Calculated properties

- free-standing ZrO2 slab (parent phase: monoclinic P21/c, orientation: (-111), cation layers: 5), with 3 NH3 taken up on each face per 44 Å² cell: one-shot HSE06 on r2SCAN+rVV10 orbitals and geometries (remark: this method missed its lab check; sensitive to the arrangement of H; the k-mesh can miss a band edge) ionisation energy (from the bulk band edge, mean of both faces) 5.35 eV
- a free-standing (101) film of 8 cation layers cut from polar orthorhombic (Pca21) HfO2, polar axis c, at +3% biaxial strain, with 1 × (OH⁻ added on the positive face and H⁺ added on the negative face) per 39 Å² cell: HSE06 on r2SCAN+rVV10 geometries (remark: not checked against measurements; sensitive to the arrangement of H; the k-mesh can miss a band edge) ionisation energy (polarization's positive face) 7.82 eV, ionisation energy (polarization's negative face) 5.86 eV, electron affinity (polarization's positive face) 3.43 eV, electron affinity (polarization's negative face) 1.47 eV, calculated band gap (counting any surface states) 4.39 eV
- a free-standing (110) film of 5 cation layers cut from polar orthorhombic (Pca21) Hf0.5Zr0.5O2, polar axis c, Hf and Zr in alternate planes, bare: HSE06 on r2SCAN+rVV10 geometries (remark: this method missed its lab check; the k-mesh can miss a band edge) ionisation energy (from the bulk band edge, face with the higher vacuum level) 7.12 eV, ionisation energy (from the bulk band edge, face with the lower vacuum level) 6.84 eV
- freestanding anatase (I41/amd) TiO2 (100) slab with 8 cation layers, 2×1 cell, with 7 HF taken up on each face per 72 Å² cell: one-shot HSE06 on r2SCAN+rVV10 orbitals and geometries (remark: this method missed its lab check; some molecules are loosely bound and turn easily; sensitive to the arrangement of H; the k-mesh can miss a band edge) ionisation energy (from the bulk band edge, mean of both faces) 9.16 eV